DFT results

Formula & System & Functional & Remark & Result \\
\hline
interstitial H near the interface of SiO2 on Si0.75Ge0.25(001) strained to Si & 0.4 Å into the amorphous SiO2 from interface 1, bonded to 1 Si at charge +1, bonded to 1 Si at charge -1 & r2SCAN & one site in one model; includes a wider rearrangement of the stack; the same calculation in HSE06 missed its lab check & transition level above valence band of Si0.75Ge0.25 (+1/-1) 0.55 eV \\
interstitial H atom close to the interface of HfO$_{2}$/SiO$_{2}$ with Si$_{0.75}$Ge$_{0.25}$(001) pseudomorphically strained to Si & 0.5 Å into the Si0.75Ge0.25 from interface 4, the lower (001) face of Si0.75Ge0.25 against SiO2, bonded to 1 Si at charge +1, bonded to 1 Si at charge -1 & r2SCAN & one site in one model; the same calculation in HSE06 missed its lab check & transition level above valence band of Si0.75Ge0.25 (+1/-1) 0.20 eV \\
Si vacancy close to the interface of a Si$_{0.75}$Ge$_{0.25}$ epilayer pseudomorphically strained to Si(001) & 3.4 Å into the Si from interface 1, at a site bonded to 4 Si & HSE06 & one site in one model; this method missed its lab check & transition level above valence band of Si0.75Ge0.25 (-1/-2) 0.61 eV; transition level below conduction band of Si0.75Ge0.25 (-1/-2) 0.31 eV; transition level above valence band of Si (-1/-2) 0.87 eV; transition level below conduction band of Si (-1/-2) 0.26 eV \\